Formula & Symmetry & System & Functional & Mean atomic volume [Å^3/atom] \\
\hline
B4NP2As & P3m1 & at 7.5 gigapascals & GGA-PBEsol & 10.3 \\